First-principles data

Nb (space group #229), isolated [110] wire in vacuum, 1.54 nm in diameter,, 48-atom repeat unit
functional: r2SCAN
N_broken/N_bulk for bonds no longer than 3.45 Å in the ideal cut: 20 %
proportion of under-coordinated atoms in the unrelaxed, as-cut geometry: 58 %

HfSi2 (space group #63), isolated [001] wire in vacuum, 0.92 nm in diameter,, 15-atom Hf5Si10 repeat unit
functional: r2SCAN
N_broken/N_bulk for bonds no longer than 3.23 Å in the ideal cut: 28 %
proportion of under-coordinated atoms in the unrelaxed, as-cut geometry: 73 %